DFT results

formula & theory & H–S distance in the product (broken bond) [angstrom] & Mayer bond index for the cleaved H-S bond in the product & r_W–S (new bond, product geometry) [angstrom] & MBO of the newly formed W–S bond in the product & r_H–O (new bond, product geometry) [angstrom] & MBO of the newly formed H–O bond in the product \\
\hline
the gas-phase addition WO2Cl2 + H2S → WO(OH)(SH)Cl2 & ωB97X-D3(BJ) & 2.81 & 0.00 & 2.38 & 1.11 & 0.97 & 0.93 \\